Computed values

compound & symmetry & system & functional & remark & result \\
\hline
B20 osmium monosilicide & - & (100) slab & r2SCAN meta-GGA & - & molecular CH4 adsorption energy (DFT, r2SCAN) -0.29 eV \\
Ac4S4SeTe & #164 & - & r²SCAN+rVV10 & - & shear modulus of elasticity 23 GPa; E-modulus 61 GPa \\
Hf6K2P3Te6 & #162 & (0001) slab & r²SCAN+rVV10 & - & work function 1.4 eV \\
Ni2Ge (dinickel germanide) & #11 & - & r2SCAN meta-GGA & - & shear modulus of elasticity 49 GPa; E-modulus 135 GPa \\
Y2MgPtW2O12 & P21 & - & r2SCAN meta-GGA & - & theoretical density 7.52 g/cc; formation energy with respect to competing phases 44 meV/atom; cohesion energy 6.27 eV/atom \\
CdMg8Ni3Sb3Te6 & #156 & - & r2SCAN meta-GGA & - & K0 61 GPa \\
AlNZr3 & #63 & interstitial He atom (He_{i}) & r2SCAN meta-GGA & - & Eb of one added He atom -2.63 eV; effective volume of one added helium atom 4.1 Å³; change in total magnetic moment of the cell on adding one He atom 0.00 Bohr magnetons \\
Hf5AuB8Bi & P3m1 & - & r2SCAN meta-GGA & - & cell volume per atom 12 Å³ per atom \\
chalcopyrite-ordered GaSb0.5As0.5 & - & Ge dopant on a Ga site (Ge_{Ga}) & a hydrogen-like model (on r²SCAN's band mass) & a hydrogen-like estimate & deepest defect energy level above the VBM or below the CBM, whichever is closer (DFT-HSE06) 0.00 eV; HSE06 depth of the Ge donor level below the CBM 0.00 eV \\
K2Ba(O2)2 & C2/m & - & HSE06 hybrid DFT & - & calculated min. direct gap 4.06 eV; calculated Eg (with SOC) 3.97 eV; theoretical density 3.67 g/cc; formation energy with respect to competing phases 21 meV/atom \\
InSr5 & #62 & - & r2SCAN meta-GGA & - & net magnetic moment μ 0.1 μB/atom \\
Mo3O14P4 & #2 & - & r2SCAN meta-GGA & - & net magnetic moment μ 0.0 μB/atom \\